Computed values

Within HSE06 hybrid DFT, ordered SrI1.5Br0.5 (No. 4) is found to have a calculated energy band gap of 4.90 eV.
Within HSE06 hybrid DFT, scandium oxychloride (ScOCl) (No. 59) is found to have a calculated energy band gap of 5.99 eV.
Within G0W0 with spin-orbit coupling, ordered Mg0.5Cd0.5SnP2 (No. 82) is found to have a calculated energy band gap of 1.72 eV.
Experiment gives BaO (cubic, Fm-3m) a band gap of 3.8 eV (300 K). BaO (P63/mmc) was studied in HSE06 hybrid DFT, where its calculated energy band gap equals 3.70 eV.